{"formula": "Ag2CaLi2As2", "sg": "R-3m", "case": "+1.5% [0001] uniaxial strain", "xc": "r2SCAN", "calculated E_g [eV]": 0.00}
{"formula": "Ti3Co4Cu", "sg": "R-3m", "xc": "r2SCAN", "density of electronic states g(E) within roughly 0.2 eV on either side of the Fermi level [states/eV per atom]": 0.729, "modulus of rigidity (Hill average) [GPa]": 46.21, "Young's modulus E in the Hill approximation [GPa]": 128.8, "C11 [GPa]": 309.1, "C12 [GPa]": 167.0, "C13 [GPa]": 134.6}
{"formula": "Cu5Pt2Al", "sg": "C2/m", "xc": "EAM (force field)", "modulus of rigidity (Hill average) [GPa]": 38.11, "Young's modulus E in the Hill approximation [GPa]": 104.5, "Hill-averaged Poisson ratio": 0.371, "longitudinal wave velocity of the polycrystalline aggregate [km s⁻¹]": 3.897, "S-wave velocity of the polycrystalline material [km s⁻¹]": 1.762, "Debye temperature from elastic constants [K]": 255.4}
{"formula": "Li5HCl4", "sg": "I4/mmm", "xc": "PBEsol", "B_0 [GPa]": 34}
{"formula": "Re2MoWTe8", "sg": "Imm2", "xc": "r2SCAN+rVV10", "volume [A^3/atom]": 26.2}
{"formula": "GeH2I2", "sg": "C2/m", "xc": "r2SCAN+rVV10", "volume [A^3/atom]": 27.8}
{"formula": "ScInLi2SSe3", "sg": "P1", "xc": "PBEsol", "effective mass of electrons [m₀]": 0.77}
{"formula": "OsIn2", "sg": "Fddd", "xc": "SOGGA11-X", "volume [A^3/atom]": 18.3}
{"formula": "Zn3Se2Te", "sg": "P3m1", "xc": "Stillinger-Weber (force field)", "softest optical mode frequency at q = 0 (negative if unstable) [cm^-1]": 61.52}
{"formula": "SnPd4Sb", "sg": "P4mm", "xc": "LDA", "density of electronic states g(E) within roughly 0.2 eV on either side of the Fermi level [states/eV per atom]": 0.462}
{"formula": "SnMoHf2Te6S2", "sg": "P2/m", "xc": "SevenNet-l3i5 (machine-learned potential)", "remark": "doubtful: it includes the strain energy of another functional's geometry", "formation enthalpy [eV atom⁻¹]": -0.57}
{"formula": "BaCaTi2O6", "sg": "Pmm2", "case": "+2.4% biaxial strain in the (100) plane", "xc": "evGW@r2SCAN", "calculated E_g [eV]": 5.48}